Relaxed structures from a DFT study of one W atom on free-standing monolayer 1H-MoS2 with Nb in place of one Mo

They can include metastable forms and reference structures, such as a clean host or a free molecule. Learned potentials proposed many of the starting structures, and made any amorphous part.

A slab (Mo26NbS54W, net moment 3 μB), relaxed in r2SCAN+rVV10:
82
Lattice="14.2758 8.2421 0 -14.2758 8.2421 0 0 0 17" pbc="T T F"
S -0.004 2.097 6.738
S -12.378 7.156 6.69
S 12.369 7.155 6.69
S -7.909 4.567 6.88
S -4.753 4.575 6.888
S -1.605 4.605 6.908
S 1.596 4.605 6.908
S 4.744 4.575 6.888
S 7.9 4.566 6.88
S -9.453 7.319 6.904
S -6.323 7.315 6.878
S -3.165 7.339 6.883
S -0.004 7.341 6.888
S 3.156 7.339 6.883
S 6.314 7.315 6.878
S 9.444 7.319 6.904
S -11.1 10.066 6.934
S -7.936 10.072 6.887
S -4.774 10.064 6.883
S -1.58 10.088 6.892
S 1.571 10.088 6.892
S 4.765 10.064 6.883
S 7.927 10.072 6.887
S 11.091 10.066 6.934
S -3.226 12.779 6.896
S 3.217 12.779 6.896
S -0.005 12.864 6.965
W -0.005 16.41 7.374
Mo -6.332 5.487 8.443
Mo -3.182 5.519 8.447
Mo 3.173 5.519 8.447
Mo 6.323 5.487 8.443
Mo -7.887 8.236 8.444
Mo -4.754 8.238 8.44
Mo 4.745 8.238 8.439
Mo 7.878 8.236 8.444
Mo -1.586 8.256 8.447
Mo 1.577 8.256 8.447
Mo -6.359 10.983 8.443
Mo -3.195 10.966 8.446
Mo 3.186 10.966 8.446
Mo 6.35 10.983 8.443
Mo -1.606 2.784 8.479
Mo 1.598 2.784 8.479
Mo 4.762 2.75 8.455
Mo -9.472 5.468 8.451
Mo -0.005 5.524 8.454
Mo 9.463 5.468 8.451
Mo -11.029 8.218 8.479
Mo 11.02 8.218 8.478
Mo -0.004 11.001 8.461
Mo 9.505 10.992 8.455
Mo -1.702 13.725 8.479
Mo 1.692 13.725 8.479
Nb -0.005 16.397 9.744
S -7.901 4.562 10.009
S -4.758 4.584 10.008
S -1.615 4.633 10.008
S 1.606 4.633 10.008
S 4.75 4.584 10.008
S 7.892 4.562 10.009
S -9.419 7.313 10.006
S -6.318 7.316 10.003
S -3.172 7.344 10.004
S -0.004 7.349 10.009
S 3.163 7.344 10.004
S 6.309 7.316 10.003
S 9.41 7.313 10.006
S -11.085 10.073 10.007
S -7.926 10.069 10.006
S -4.777 10.058 10.001
S -1.591 10.08 10.011
S 1.582 10.08 10.011
S 4.768 10.058 10.001
S 7.917 10.069 10.006
S 11.076 10.073 10.007
S -3.249 12.754 10.015
S 3.239 12.755 10.015
S -0.005 12.859 9.987
S -0.004 2.185 10.263
S -12.283 7.109 10.31
S 12.274 7.109 10.31
